DFT results

Rb2Ge2Se5 (Cmcm), gap: HSE06, wavelength: 589, thickness: 500 by r²SCAN with spin-orbit coupling, by independent particles and with the shift to HSE06's gap => optical absorption coefficient at 589 nm including spin-orbit coupling 0.00 per μm